formula  symmetry  case  method  remark  result
monoclinic W2SeS2Te  Cm  uniaxial strain ∥ [001]: -1%  rVV10  without LO-TO splitting  highest Γ-point phonon frequency 393 cm-1
RbMgSb  P4/nmm  at 1.5 GPa  DD-PBE0  -  theoretical direct band gap 1.933 eV
tetragonal Li2ZnSnS4  I-42m  -  DFT-PBEsol  -  K_0 45 GPa
tetragonal Nb3Ni2  I4/mmm  -  r²SCAN+SOC  -  theoretical bandgap energy 0.00 eV
K2PdO2  Cmc21  -  BLYP  doubtful  electron band mass 2.19 m_0
tetragonal Ti2VB2  P4/mbm  -  r²SCAN+SOC  -  V/N 11.1 Å³ per atom
orthorhombic Ir2CuPtAl4  C222  -  PET-OMAD-S (machine-learned potential)  -  K_0 187 GPa
B2PSb  P-4m2  +2.25% shear strain between [110] and [001]  DFT (LDA)  -  E_strain 2.984 meV per atom; σ_shear 3.001 GPa